Q: What does DFT-r2SCAN give for RuCo2NiSi8 in Pmmm (+0.75% biaxial strain in the (001) plane)?
A: The longest distance from Ru to its first shell of neighbours is 2.439 Å and the strain normal to the (001) plane is -0.844 %.

Q: What does DFT-PBEsol give for orthorhombic RuNi3 in Pmmn?
A: The longest distance from Ru to its first shell of neighbours is 2.517 Å.

Q: What does DFT-PBEsol give for orthorhombic RuPd2Co3Si3 in Amm2?
A: The longest distance from Ru to its first shell of neighbours is 3.050 Å.

Task: estimate the DFT-PBE result for orthorhombic Zr2VRu3Si3 in Amm2 (-1.2% biaxial strain in the (001) plane).
Answer: longest distance from Ru to its first shell of neighbours 3.034 Å and strain normal to the (001) plane 0.954 %

Task: estimate the DFT-PBEsol result for marcasite-type RuSb2 in Pnnm (-0.75% biaxial strain in the (100) plane).
Answer: longest distance from Ru to its first shell of neighbours 2.642 Å and strain normal to the (100) plane 0.542 %

Task: estimate the DFT-PBE result for RbRu2Ge2 in Fddd (+1% biaxial strain in the (100) plane).
Answer: longest distance from Ru to its first shell of neighbours 2.459 Å and strain normal to the (100) plane -1.362 %

Q: What does DFT-PBEsol give for orthorhombic BaSrRu2O6 in Amm2 (+1% uniaxial strain along [001])?
A: The longest distance from Ru to its first shell of neighbours is 2.046 Å and the mean transverse strain is -0.244 %.

Q: What does DFT-PBEsol give for orthorhombic OsRuB4 in Pmm2?
A: The longest distance from Ru to its first shell of neighbours is 2.270 Å.

Task: estimate the DFT-r2SCAN result for orthorhombic SRO in Pnma (-2.4% biaxial strain in the (100) plane).
Answer: longest distance from Ru to its first shell of neighbours 2.006 Å and strain normal to the (100) plane 3.360 %

Task: estimate the DFT-PBEsol result for orthorhombic Ru5Co3Al8 in Pmmm.
Answer: longest distance from Ru to its first shell of neighbours 2.961 Å

Q: What does DFT-PBEsol give for RuCo in Pm (+0.75% biaxial strain in the (001) plane)?
A: The longest distance from Ru to its first shell of neighbours is 2.625 Å and the strain normal to the (001) plane is -0.362 %.

Task: estimate the DFT-PBEsol result for orthorhombic diruthenium phosphide in Pnma.
Answer: longest distance from Ru to its first shell of neighbours 2.483 Å